| formula | symmetry | system | functional | remark | surface energy σ [J m-2] |
|---|---|---|---|---|---|
| intermetallic MoNi₂ (10-11) | P6/mmm, #191 | film 10.2 angstroms in thickness | GGA-PBEsol | - | 2.9 |
| intermetallic RhInBi (110) | F-43m, #216 | film 20.5 angstroms in thickness | HSE12 | doubtful: it includes the strain energy of another functional's geometry | 0.8 |
| ScNi5Al4 | P4/mmm | (110) surface, 6.1 Å film | GGA-PBEsol | - | 1.7 |
| Zn₅SSe₂Te₂ (010) | Cm, #8 | film 8.2 angstroms in thickness | HSE | - | 0.3 |
| vanadium zinc nitride V₂ZnN | P6₃/mmc, #194 | (10-10) face, film 7.4 angstroms in thickness | r²SCAN | - | 2.6 |
| intermetallic Sc₆Ag₅Sn (001) | Immm, #71 | film 21.7 angstroms in thickness | HSE | doubtful: it includes the strain energy of another functional's geometry | 1.3 |
| strontium gallium germanide Sr₂Ga₂Ge | C2/m, #12 | (001) face, film 10.5 angstroms in thickness | PET-MAD-S 1.6 (machine-learned potential) | - | 0.7 |
| intermetallic Ti₈In (100) | I4/mmm, #139 | film 8.9 angstroms in thickness | r2SCAN+D3(BJ)-ATM | doubtful: it includes the strain energy of another functional's geometry | 2.5 |
| hafnium niobium nitride Hf₄NbN₄ | I4/m, #87 | (001) face, film 9.1 angstroms in thickness | r²SCAN | - | 1.7 |
| Ta8Cr | I4/mmm | (110) surface, 6.9 Å film | HSE | doubtful: it includes the strain energy of another functional's geometry | 2.6 |
| strontium copper gallium nitride SrCuGaN | P4/nmm, #129 | (100) face, film 15.0 angstroms in thickness | r²SCAN | - | 1.0 |
| Pb2Ti3O8 | C2/m | (110) surface, 10.6 Å film | r²SCAN | - | 0.6 |
| Mg₆S₅Se (010) | C2/m, #12 | film 11.1 angstroms in thickness | GGA-PBEsol | - | 1.0 |
| magnesium indium nitride Mg₆In₂N | Fm-3m, #225 | (111) face, film 15.3 angstroms in thickness | GGA-PBEsol | - | 0.7 |
| potassium praseodymium telluride KPrTe₄ | P4/nbm, #125 | (100) face, film 10.2 angstroms in thickness | SevenNet-l3i5 (machine-learned potential) | - | 0.3 |
| intermetallic FeCoNi₃ (110) | I4mm, #107 | film 3.5 angstroms in thickness | r²SCAN | - | 2.5 |